1. Bi<sub>2</sub>O<sub>2</sub>Te (103)/ZnAs<sub>2</sub> (010): r2SCAN+rVV10 with HSE06 band edges conduction offset (film less substrate) -0.26 eV